Simulation summary

Formula	System	Method	Remark	Result
the intermediate in the aqueous oxidation of the Si-H bond of Si(OH)3-H by H2O2 with HF	3 further explicit waters, etchant at 1 mol/L, its parts already together, multistep oxidation; at this point: adduct	ωB97M-V/SMD//B3LYP-D4	-	Si-H Wiberg bond order (bond to the leaving group) 0.80; IAO charge on the central Si atom 1.63 e; leaving-hydrogen IAO charge -0.24 e
the first transition state in the aqueous cleavage of the Si-H bond of SiH(GeH3)2-H (a cluster model of SiGe) by F⁻ with NH4⁺	3 further explicit waters, etchant at 1 mol/L, its parts already together, associative path; at this point: Si-F forms	ωB97M-V/SMD//B3LYP-D4	-	Si-H Wiberg bond order (bond to the leaving group) 0.93; IAO charge on the central Si atom 0.44 e; leaving-hydrogen IAO charge -0.15 e; Si-F Wiberg bond order (forming bond) 0.14
the first transition state in the aqueous oxidation of the Si-H bond of Si-H at a corner of a ten-atom cage cut from silicon and capped with H, as on a (111) face (a cluster model of silicon) by ClO⁻	3 further explicit waters, etchant at 1 mol/L, multistep oxidation; at this point: Si-O forms	ωB97M-V/SMD//B3LYP-D4	-	Si-H Wiberg bond order (bond to the leaving group) 0.94; IAO charge on the central Si atom 0.16 e; leaving-hydrogen IAO charge -0.10 e; Si-O Wiberg bond order (forming bond) 0.11
second transition state in the aqueous oxidation of the Si-H bond of Si(OH)3-H by ClO⁻	3 further explicit waters, etchant at 1 mol/L, multistep oxidation; at this point: H-O forms, Si-H breaks and O-Cl breaks	ωB97M-V/SMD//B3LYP-D4	-	Si-H Wiberg bond order (bond to the leaving group) 0.56; IAO charge on the central Si atom 1.69 e; leaving-hydrogen IAO charge -0.21 e
intermediate in the aqueous cleavage of the Si-H bond of Si(SiH3)3-H (a cluster model of silicon) by HF2⁻	6 further explicit waters, etchant at 1 mol/L, associative path; at this point: adduct	ωB97M-V/SMD//B3LYP-D4	-	Si-H Wiberg bond order (bond to the leaving group) 0.89; IAO charge on the central Si atom 0.35 e; leaving-hydrogen IAO charge -0.16 e; bond order (Wiberg) of the new Si–F linkage 0.26
transition state in the aqueous oxidation of the Si-H bond of SiH(CH3)2-H (a cluster model of hydrogen-rich SiC or SiCO) by peracetic acid	3 further explicit waters, etchant at 1 mol/L, one-step oxidation; at this point: Si-O forms, H-O forms, Si-H breaks, O-O breaks and 2 H transfers	ωB97M-V/SMD//B3LYP-D4	probably too high, as this functional overestimates saddles with a long O-O bond	Si-H Wiberg bond order (bond to the leaving group) 0.61; IAO charge on the central Si atom 1.11 e; leaving-hydrogen IAO charge -0.06 e; Si-O Wiberg bond order (forming bond) 0.10